First-principles data

| Formula | Theory | Conduction band offset (second layer relative to the first layer) [eV] | Valence band offset (first layer relative to the second layer) [eV] | Calculated energy gap of the first layer [eV] | Calculated energy gap of the second layer [eV] |
|---|---|---|---|---|---|
| Zn₀.₀₆₂₅Cd₀.₉₃₇₅Se–Zn₀.₂₅Mg₀.₇₅Se heterointerface, coherently strained to (001)-oriented Zn₀.₁₂₅Cd₀.₈₇₅Se | HSE06 + spin-orbit coupling | 1.01 | 0.498 | 1.41 | 2.92 |
| Cd₀.₉₃₇₅Mg₀.₀₆₂₅Se₀.₅₆₂₅Te₀.₄₃₇₅–Hg₀.₅Mg₀.₅Se₀.₆₂₅Te₀.₃₇₅ heterointerface, coherently strained to (001)-oriented CdS₀.₄₃₇₅Te₀.₅₆₂₅ | HSE06 + spin-orbit coupling | -0.186 | 0.0899 | 1.25 | 1.15 |